CaIn5O8 [F-43m], at 10 GPa | HSE | density of electronic states g(E) within roughly 0.4 eV on either side of the Fermi level: 0.073 states/eV per atom
Ga6PSb5 [Pmmm, #47] | SCAN+rVV10 | density of electronic states g(E) within roughly 0.4 eV on either side of the Fermi level: 0.457 states/eV per atom
Sr4CuAuAs2 [I4mm, #107] | GGA-PBEsol (remark: doubtful) | density of electronic states g(E) within roughly 0.4 eV on either side of the Fermi level: 0.285 states/eV per atom
HfVSe2Te2 [P3m1, #156] | rev-vdW-DF2 | density of electronic states g(E) within roughly 0.4 eV on either side of the Fermi level: 0.571 states/eV per atom | degree of spin polarisation around E_F: 53.80 % | highest spin magnetic moment among all atomic sites: 1.311 μ_B
Hf3NbO8 [Cmmm, #65], under uniaxial strain of +3% in the [010] direction | optPBE-vdW | density of electronic states g(E) within roughly 0.4 eV on either side of the Fermi level: 0.410 states/eV per atom
Pd3Au2Al [Cmmm, #65], biaxially strained by -1% in the (001) plane | GGA-PBEsol | density of electronic states g(E) within roughly 0.4 eV on either side of the Fermi level: 0.309 states/eV per atom | E_strain: 0.921 meV/atom | average in-plane stress (σ_xx + σ_yy)/2 (tensile > 0): -0.952 GPa
MnCo3Ga2 [P-3m1, #164], 6 GPa | r²SCAN | density of electronic states g(E) within roughly 0.4 eV on either side of the Fermi level: 0.574 states/eV per atom | degree of spin polarisation around E_F: 22.84 % | highest spin magnetic moment among all atomic sites: 3.184 μ_B
ZrIrAs [P4/nmm] | optB88-vdW | density of electronic states g(E) within roughly 0.4 eV on either side of the Fermi level: 0.650 states/eV per atom